Simulation summary

Formula, Case, Method, Remark, ¹⁷O quadrupole coupling C_Q (eQV_zz/h) [MHz]
low-density a-InGaZnO4 (ρ = 5.53 g/cm³), "O atom (bonded to 3 In; 3.28 Å from the defect) at an O vacancy (charge +2; the missing O was bonded to 3 In and 1 Ga; nearest metals In at 1.7 Å, Ga at 2.5 Å, In at 2.5 Å, In at 2.6 Å and Zn at 3.0 Å)", LAK on r²SCAN geometries, "such values missed their lab check; a learned potential made the glass; includes a lasting rearrangement of the glass; the sign means little, as η is near 1", 4.49